First-principles data

* Mn14FeCo [P4/mmm], Cr substituting for Mn (site 1 of 5), 1 in 28: DFT (PBEsol) (remark: doubtful) a-axis length 4.938 angstrom, c lattice constant 6.899 angstrom, average distance from the dopant site to its 12 nearest neighbors 2.473 angstrom, change in cell volume per atom 0.070 %
* tetragonal Ni<sub>2</sub>PdPtSi<sub>2</sub> [#99]: DFT (r2SCAN) a-axis length 3.542 angstrom, c lattice constant 6.022 angstrom
* rhombohedral AlCu<sub>2</sub>Ca [#166]: DFT (r2SCAN) a-axis length 4.223 angstrom, c lattice constant 14.96 angstrom
* In4Ga3As2Sb5 [P1]: DFT (PBEsol) a-axis length 4.012 angstrom, unit-cell parameter b 9.047 angstrom, c lattice constant 10.31 angstrom
* orthorhombic Si<sub>5</sub>C [#36]: DFT (r2SCAN) a-axis length 3.564 angstrom, unit-cell parameter b 9.807 angstrom, c lattice constant 12.23 angstrom
* tetragonal Ni<sub>5</sub>AuSe<sub>8</sub> [#119], substitutional Te on the Se site (next to 1 Au and 3 Ni), 1 out of 16: DFT (r2SCAN) a-axis length 7.194 angstrom, c lattice constant 10.18 angstrom, average distance from the dopant site to its 4 nearest neighbors 2.542 angstrom, change in cell volume per atom 1.458 %
* monoclinic GaTi<sub>2</sub>Si<sub>2</sub> [#12]: DFT (r2SCAN) a-axis length 8.155 angstrom, c lattice constant 3.699 angstrom, crystallographic density D<sub>x</sub> 4.914 g/cm^3, average nearest-neighbor distance ⟨d<sub>NN</sub>⟩ 2.475 angstrom, Ti–neighbour distance averaged over the 8 closest atoms 2.696 angstrom
* trigonal AlCo<sub>2</sub>Si<sub>2</sub> [#164], substitutional Sb on the Co site, 1 out of 12: DFT (r2SCAN) a-axis length 3.981 angstrom, c lattice constant 4.630 angstrom, average distance from the dopant site to its 11 nearest neighbors 2.703 angstrom, change in cell volume per atom 5.584 %